Simulation summary

[DFT (PBE)] Zr2VRu3Si3 [Amm2], (001) biaxial strain, ε = +2%: total magnetic moment per atom = 0.14 Bohr magnetons per atom
[DFT (PBE)] ordered Ga0.125Al0.875N [Cm]: computed lowest direct bandgap = 3.860 eV
[DFT (PBEsol)] ordered ScIn0.5Al0.5O3 [R3], R3 ordering, 23% unlike pairs (remark: doubtful: it includes the strain energy of another functional's geometry): energy difference ΔE with respect to the R3 arrangement having 46% dissimilar-atom pairs = 16.11 meV per atom
[r2SCAN meta-GGA] ordered RbAuI2.5Cl0.5 [Cm], (100) biaxial strain, ε = -3%: effective mass of electrons = 0.14 m₀